Computed values

Task: estimate the PET-MAD-S 1.6+D3(BJ) (machine-learned potential) result for wurtzite CdTe (P63mc).
Answer: bulk modulus 40 GPa
When CdTe (zincblende, F-43m) is measured, the bulk modulus is 42 GPa.

Task: estimate the GGA-PBE result for FePt2Ni (P4/mmm) (-1% uniaxial strain along [001]).
Answer: net magnetic moment 1.18 μB per atom